Eu(BF4)2 in C2/m by r²SCAN → 2p-projected electron count per F site in the occupied bands 5.1, centre of gravity of the occupied F 2p states with respect to the top of the valence band -8.20 eV
Sc3Zr3MnAs2 in P-62m by r²SCAN → average volume of scandium atoms by Bader partitioning 12.1 Å^3, average volume of zirconium atoms by Bader partitioning 20.1 Å^3, average volume of manganese atoms by Bader partitioning 26.2 Å^3, average volume of arsenic atoms by Bader partitioning 27.5 Å^3
C4H8N12O6 in P21/c by r2SCAN+rVV10 → electron effective mass at 7° from [10−1] 3.2 m_e, effective mass of electrons along the crystallographic b axis 4.3 m_e, electron effective mass at 13° from [101] 9.3 m_e
La6CoZn2 in P-62m by r²SCAN → unsigned quadrupole coupling constant (QCC) of Zn 10.8 MHz, highest NQR transition frequency for Zn 3.24 MHz
NaLiCeSe3 in P21/m by r2SCAN+rVV10 → average partial charge on sodium by Bader partitioning 0.85 e, average partial charge on lithium by Bader partitioning 0.90 e, average partial charge on cerium by Bader partitioning 1.84 e, average partial charge on selenium by Bader partitioning -1.20 e
Sr2Ca3Sb4 in P21/c by r2SCAN+rVV10 → first-order pressure coefficient of the electronic gap -43.2 meV/GPa, calculated band gap volume deformation potential 1.73 eV, calculated direct-gap volume deformation potential aV 1.72 eV, bulk modulus under hydrostatic loading 39.9 GPa
CuSc6I10 in P-1 by r2SCAN+rVV10 → average partial charge on copper by Bader partitioning -2.54 e, average partial charge on scandium by Bader partitioning 1.59 e, average partial charge on iodine by Bader partitioning -0.70 e
CaY2Po4 in P2/m by r2SCAN+rVV10 shifted to the HSE06 gap → refractive index n for 589 nm light polarised at 29° to the c axis 3.34, index of refraction along b at a wavelength of 589 nm 3.71, principal refractive index at 589 nm (11° from a) 3.96
InTeI in P21/c by r2SCAN+rVV10 → average volume of indium atoms by Bader partitioning 23.0 Å^3, average volume of tellurium atoms by Bader partitioning 42.5 Å^3, average volume of iodine atoms by Bader partitioning 51.4 Å^3
RhBi2 in P-1 by r2SCAN+rVV10 → Im ε_inter at ħω = 0.5 eV 46, Im ε_inter at ħω = 0.75 eV 41, Im ε_inter at ħω = 1 eV 36, Im ε_inter at ħω = 1.25 eV 35, Im ε_inter at ħω = 1.5 eV 29, Im ε_inter at ħω = 2 eV 21
Mg4AgAu2 in R-3m by r²SCAN → average partial charge on magnesium by Bader partitioning 1.55 e, average partial charge on silver by Bader partitioning -1.05 e, average partial charge on gold by Bader partitioning -2.58 e
FeNi14As in P4/mmm by r²SCAN → magnetization 0.82 T, spin polarization at the Fermi level -71 %
Na2Ca3PbO6 in C2/m by HSE → calculated minimum vertical gap between the valence and conduction bands 3.21 eV, calculated fundamental gap including spin–orbit effects 3.14 eV, calculated lowest direct energy gap with spin–orbit effects 3.22 eV
Cr3Al4 in I4/mmm by r²SCAN (remark: metallic, and in good metals electrons carry most of the heat) → B/G 1.23, longitudinal sound velocity vL 7.18 km/s, shear-wave speed cs 4.48 km/s, vm 4.94 km/s, T_Debye 613 K, minimum lattice thermal conductivity 1.6 W/m·K
HfF4 in I41/amd by r²SCAN → distance to the convex hull 49 meV/atom, cohesive energy per atom 6.00 eV per atom, D_calc 7.10 g/cc, formation energy E_f calculated with spin–orbit coupling (SOC) -4.023 eV per atom; vs expt.: HfF4 (C2/c): cohesive energy = 5.97 eV per atom (heats of formation); HfF4 (monoclinic, C2/c): density = 7.1 g/cm³ (298 K), formation enthalpy = -461.4 kcal/mol, or -4.002 eV/atom (298 K)
Fe2TiO4 in C2/c by HSE → calculated minimum vertical gap between the valence and conduction bands 1.39 eV; vs expt.: Fe2TiO4 (Fd-3m): band gap = 2.2 eV
Mg2Ag3Al in Cmcm by r²SCAN → ρλ along the worst axis 12.4 ×10⁻¹⁶ Ω m²
LaInO3 in P63/mmc by r²SCAN → average partial charge on lanthanum by Bader partitioning 2.16 e, average partial charge on indium by Bader partitioning 1.88 e, average partial charge on oxygen by Bader partitioning -1.35 e
LaBi3Mn8O20 in Pm by r2SCAN+U → bulk modulus 149 GPa
Rb2UI2Br4 in C2/m by r2SCAN+U → valence band edge splitting ΔEv between spin channels 0.55 eV, CBM offset between the two spin channels 1.06 eV
BaCa2Au6 in Immm by r²SCAN → average volume of barium atoms by Bader partitioning 25.6 Å^3, average volume of calcium atoms by Bader partitioning 13.4 Å^3, average volume of gold atoms by Bader partitioning 28.4 Å^3
NbSbF10 in P-1 by HSE → calculated minimum vertical gap between the valence and conduction bands 7.02 eV, calculated fundamental gap including spin–orbit effects 7.02 eV, calculated lowest direct energy gap with spin–orbit effects 7.02 eV
FeAlO3 in Pna21 by r2SCAN+U → 3d-projected electron count per Fe site in the occupied bands 5.7, centre of gravity of the occupied Fe 3d states with respect to the top of the valence band -5.56 eV, 3p-projected electron count per Al site in the occupied bands 0.7, centre of gravity of the occupied Al 3p states with respect to the top of the valence band -4.42 eV, 2p-projected electron count per O site in the occupied bands 5.2, centre of gravity of the occupied O 2p states with respect to the top of the valence band -3.14 eV
Sc3Mg7 in C2/m by r²SCAN (remark: metallic, and in good metals electrons carry most of the heat) → B/G 1.78, longitudinal sound velocity vL 6.05 km/s, shear-wave speed cs 3.43 km/s, vm 3.81 km/s, T_Debye 400 K, minimum lattice thermal conductivity 0.89 W/m·K
InTeSe3 in P21/m by HSE → calculated fundamental gap including spin–orbit effects 0.00 eV
C4H4IN3 in Cmce by r2SCAN+rVV10 shifted to the HSE06 gap → RI at 589 nm (along a) 1.93, index of refraction along b at a wavelength of 589 nm 2.02, real part of the refractive index for E ∥ c at 589 nm 1.91
CrOF in P21/c by r2SCAN+U → antiferromagnetic ordering temperature 41 K, molecular-field ordering temperature 101 K, paramagnetic Curie temperature θp -75 K, magnon band width 20 meV, spin-wave velocity along the fastest direction 5.4 km/s, lowest magnon propagation speed 0.41 km/s
Cd7ZnTe8 in F-43m by r2SCAN+rVV10 → 4d-projected electron count per Cd site in the occupied bands 10, centre of gravity of the occupied Cd 4d states with respect to the top of the valence band -8.33 eV, 3d-projected electron count per Zn site in the occupied bands 10, centre of gravity of the occupied Zn 3d states with respect to the top of the valence band -6.80 eV, 5s-projected electron count per Te site in the occupied bands 1.9, centre of gravity of the occupied Te 5s states with respect to the top of the valence band -10.83 eV
marinite Li2Fe(SO4)2 by r2SCAN+U → average partial charge on lithium by Bader partitioning 0.91 e, average partial charge on iron by Bader partitioning 1.59 e, average partial charge on sulfur by Bader partitioning 4.11 e, average partial charge on oxygen by Bader partitioning -1.45 e
CrSeS in P21/m by r2SCAN+rVV10 → electric field gradient Vzz at S -2.91 ×10²¹ V/m², electric field gradient asymmetry η at the sulfur nucleus 0.60, unsigned quadrupole coupling constant (QCC) of S 4.89 MHz, highest NQR transition frequency for S 2.58 MHz
Dy2OSeF2 in P63/m by r²SCAN → electron density-of-states effective mass 3.5 m_e, effective density of states at the conduction band edge at 300 K 1.7e+20 cm⁻³, energy separation to the next conduction band 0.00 eV, effective mass of holes 1.3 m_e, DOS effective mass m*_DOS (holes) 5.0 m_e, effective density of states in the valence band at 300 K 2.8e+20 cm⁻³
Zr2AgGa2 in P4/mbm by r²SCAN → Im ε_inter at ħω = 3 eV 13, Im ε_inter at ħω = 5 eV 8.7